Calculated properties

Task: estimate the r²SCAN+rVV10 result for a Cl atom (in Cl3Hf; bonded to Hf, and to Ga of the surface; one of 2 alike) of reacted HfCl4 (split into Cl3Hf (on Ga and O) and Cl (on Ga)) on bare β-Ga2O3 (010) surface (adsorbed at a surface density of 0.73 × 10¹⁴ per cm²) (remark: the surface is metastable, as it has a lower form; other products may be lower).
Answer: internuclear distance of the chlorine-hafnium bond 2.65 Å, length of the Cl-Ga bond to the substrate 2.25 Å and vertical distance above the highest heavy atom of the adsorbate-free surface 1.8 Å

Task: estimate the r²SCAN+rVV10 result for a Cl atom (bonded to Hf, and to 3 Ta of the surface; one of 2 alike) of intact adsorbed HfCl4 on bare Ta(110) surface (adsorbed at a surface density of 0.81 × 10¹⁴ per cm²) (remark: partly dissociated, with a bond stretched by over 18%).
Answer: internuclear distance of the chlorine-hafnium bond 2.83 Å, length of the shortest bond from chlorine to surface tantalum 2.61 Å, longest adsorbate–surface Cl–Ta bond 2.69 Å and vertical distance above the highest heavy atom of the adsorbate-free surface 2.0 Å

Task: estimate the r²SCAN+rVV10 result for a Cl atom (bonded to Hf of the surface) of intact adsorbed SiMe2Cl2 on HfO2(-111) (monoclinic, hydroxylated, 2.3 terminal OH nm⁻² + 2.3 bridging OH nm⁻²) (adsorbed at a surface density of 0.76 × 10¹⁴ per cm²) (remark: partly dissociated, with a bond stretched by over 18%; at best metastable, as a reacted form is lower).
Answer: length of the Cl-Hf bond to the substrate 2.61 Å and vertical distance above the highest heavy atom of the adsorbate-free surface 0.8 Å